* Mo4MnGaSe8 (F-43m): BEEF-vdW density of states within about 0.4 eV of the Fermi level 0.406 states/eV per atom, spin polarisation near the Fermi level -77.72 %, largest spin moment on one atom 2.794 μB
* In2GaAs3 (Immm): DFT (LDA) density of states within about 0.2 eV of the Fermi level 0.568 states/eV per atom
* Mn4SSe3 (Amm2), lattice parameters set to Zn4SSe3 values: DFT-PBEsol density of states within about 0.2 eV of the Fermi level 0.700 states/eV per atom, spin polarisation near the Fermi level -26.36 %, largest spin moment on one atom 4.049 μB
* C5Br8F4N2O (C2/c): r2SCAN+rVV10 (remark: doubtful: two programs disagree under rVV10) mean electron effective mass 1.59 electron masses
* NaLiZnO2 (P3m1), -1.2% uniaxial strain along [0001]: HSEsol calculated smallest direct gap 3.291 eV, hole mass (harmonic mean over directions) 1.176 m_e
* Nb2VS2Se4 (P3m1): r2SCAN+D3(BJ) net magnetic moment 0.11 μB per atom
* V6WSi (Pm-3): DFT (r2SCAN) Poisson's ratio (Hill average) 0.324, longitudinal speed of sound in a polycrystal 6.338 km/s, transverse speed of sound in a polycrystal 3.235 km/s, elastic Debye temperature 453.6 K
* platinum, -1.2% uniaxial strain parallel to [001]: BLYP density of states within about 0.2 eV of the Fermi level 2.046 states/eV per atom, mean Fermi velocity 3.726 10⁵ m/s, energy relative to the unstrained cell 0.551 meV/atom, uniaxial stress, positive in tension -0.919 GPa